Computed values

## LaPt2Zn2 in P4/mmm, No. 123
r²SCAN results
remark: without LO-TO splitting
highest Γ-point phonon frequency: 228 cm^-1

## Pt3RuNi4 in Pmm2, No. 25
r²SCAN results
remark: doubtful; without LO-TO splitting
highest Γ-point phonon frequency: 251 cm^-1